{"formula": "hydroxylated α-Al2O3(0001) slab carrying 15.3 bridging OH groups per square nanometre", "case": "reaction O-H* + O-Ta(NtBu)(NEt2)2* → (O)2Ta(NtBu)(NEt2)* + HNEt2 (later ligand exchange; following O-H* + Ta(NtBu)(NEt2)3 → O-Ta(NtBu)(NEt2)2* + HNEt2; the grafted Ta is bonded to one O and two OH of the surface), slab area 1.37 nm² per cell", "xc": "r2SCAN+rVV10", "remark": "this method missed its lab check on barriers", "barrier height relative to the starting point of the path [eV]": 0.11, "reverse barrier from the adsorbed products [eV]": 0.03}
{"formula": "hydroxylated α-cristobalite SiO2(101) (single silanols, 4.9 OH/nm²)", "case": "reaction In-O-H* + Ti(OMe)4 → In-O-Ti(OMe)3* + MeOH (next cycle's ligand exchange; following O-H* + InMe3 → O-InMe2* + CH4 and then O-InMe2* + H2O → O-InMe(OH)* + CH4 and then O-InMe(OH)* + H2O → O-In(OH)2* + CH4; the grafted In is bonded to one O and one OH of the surface), slab area 1.63 nm² per cell", "xc": "rev-vdW-DF2//r2SCAN+rVV10", "remark": "not checked against measurements; the starting surface has a lower form", "adsorption energy prior to reaction (negative values indicate binding) [eV]": -1.81, "ΔE from infinitely separated reactants to infinitely separated products [eV]": -0.35, "energy of the separated products relative to the separated reactants for the best site identified [eV]": -0.85, "reaction energy ΔE from non-interacting reactants to adsorbed products, desorption not included [eV]": -1.42, "desorption energy of the gas-phase product [eV]": 1.06}
{"formula": "CH adsorbed on the Si-terminated NbSi2(10-12) surface pre-covered by 2.0 N nm⁻²", "case": "cell cross-section 1.53 nm^2", "xc": "rev-vdW-DF2", "remark": "the surface itself rearranges; the search may have missed a lower arrangement of the layer", "net QTAIM charge on the adsorbate [e]": -1.69, "ΔΦ_ads [eV]": -0.06, "highest harmonic vibrational frequency of the adsorbate [cm⁻¹]": 3028}
{"formula": "a-InGaO (In:Ga = 1:2)", "case": "O atom (bonded to 1 In and 2 Ga; 3.60 Å from the defect) at interstitial H (charge -1; as H on metal; nearest metals Ga at 1.7 Å, In at 1.9 Å, Ga at 3.0 Å, Ga at 3.3 Å and In at 3.3 Å)", "xc": "HSE06 on r2SCAN geometries", "remark": "such values missed their lab check; a learned potential made the glass; usually not the lowest form at this charge", "¹⁷O quadrupole coupling constant (C_Q) [MHz]": 4.63}
{"formula": "TiN(111), with a full layer of NH in the places of the next N", "case": "Hf atom (bonded to 4 F, and to 3 N of the surface) of intact adsorbed HfF4, coverage 1.08 per nm²", "xc": "PBEsol ΔSCF on r2SCAN+rVV10 geometries", "remark": "not checked against measurements; an idealized termination; less sure for a transition metal in a compound", "shift in Hf 4f7/2 core ionisation energy (binding energy plus adsorbate-free surface work function) relative to hafnium attached to 4 F in HfF4 gas [eV]": -6.34}
{"formula": "wurtzite GaN", "case": "Cd_Ga-Ge_Ga pair, global-minimum configuration found for each charge state", "xc": "HSE06", "remark": "not checked against measurements", "thermodynamic transition level ε(+1/0) relative to the valence band maximum at a hydrostatic volumetric strain of -1.5% [eV]": 0.142, "thermodynamic transition level ε(+1/0) relative to the valence band maximum at a hydrostatic volumetric strain of +1.5% [eV]": 0.158, "Fermi level above EV at which the stable charge state changes between +1 and 0, with -2% biaxial strain in the (001) plane [eV]": 0.133, "Fermi level above EV at which the stable charge state changes between +1 and 0, with +2% biaxial strain in the (001) plane [eV]": 0.062, "Fermi level above EV at which the stable charge state changes between +1 and 0, for the lowest-energy defect orientation at -1% strain under uniaxial stress along [100] [eV]": 0.135, "Fermi level above EV at which the stable charge state changes between +1 and 0, for the lowest-energy defect orientation at +1% strain under uniaxial stress along [100] [eV]": 0.145}
{"formula": "Si2N2O", "sg": "Cmc21", "case": "Pd migration by the interstitial mechanism, path: the lowest for long-range travel along one line, charge 0", "xc": "r²SCAN", "remark": "not checked against measurements", "E_mig [eV]": 0.44, "pressure derivative of the migration barrier, dE_m/dP [Å³]": 4.6, "rate of change of the diffusion barrier with equibiaxial tensile strain in the (001) plane [meV/%]": -102, "strain derivative of the migration barrier for uniaxial stress along [100] (tensile strain positive) [meV/%]": -18}
{"formula": "clean Ge(001)-2×1", "case": "reaction GeH4(g) → GeH3* + H* (dissociative adsorption; GeH3 goes to the B atom and H to the Ge atom) at the two atoms of one dimer (bare Ge and bare B), 2.56 nm² cell", "xc": "HSE06-D3(BJ)//r2SCAN+rVV10", "remark": "not checked against measurements", "adsorption energy prior to reaction, negative for binding [eV]": -0.47, "E(product, best site found) − E(separated reactants) [eV]": -2.04}
{"formula": "the reaction WOCl4(g) + CH3OH(g) → W(s) + CO(g) + 1/2 O2(g) + 4 HCl(g)", "xc": "optB88-vdW//rev-vdW-DF2", "remark": "this method missed its lab check, putting depositions too far uphill", "electronic energy of reaction [eV]": 5.58, "reaction free energy at 200 °C with each gas at 1 bar [eV]": 2.87, "reaction free energy at 300 °C with each gas at 1 bar [eV]": 2.40, "reaction free energy at 400 °C with each gas at 1 bar [eV]": 1.93}
{"formula": "shorted capacitor of polar (Pca21) Hf0.5Zr0.5O2 (001) on Ti-ended TiN(111) and under Mo(110)", "case": "8 cation planes thick, ordered alloy, rock-salt TiN and bcc Mo strained to fit the film, abrupt single-domain model, polarization counted from cubic fluorite, at the top electrode", "xc": "TASK on r2SCAN+rVV10 geometries", "remark": "the same calculation in r2SCAN+rVV10 missed its lab check; includes any change in the interface's bonding", "change in electron barrier height on polarisation reversal (pointing away from the electrode minus towards it) [eV]": -0.17}
{"formula": "the reaction Al(C2H5)3* → Al(C2H5)2* + C2H5* on Al-terminated θ-CuAl2(001) precovered with 1.1 hfac per nm²", "case": "1.83 nm² cell, hfac: hexafluoroacetylacetonate", "xc": "RPBE//rev-vdW-DF2", "remark": "the surface itself rearranges; the clean surface's cell may differ in width", "ΔETS relative to the clean surface (gas-phase reference for both) [eV]": 0.30}
{"formula": "bare Pt(111)", "case": "C atom (in C12H9Co2O6; bonded to 4 C) of reacted dicobalt hexacarbonyl tert-butylacetylene (split into C12H9Co2O6 (on Pt) and H (on Pt)), coverage 0.94 per nm²", "xc": "RPBE ΔSCF on r2SCAN+rVV10 geometries", "remark": "its lab check passed, but had no case like this; other products may be lower", "C 1s binding energy (referenced to the Fermi level, calibrated to one measured line) [eV]": 284.36}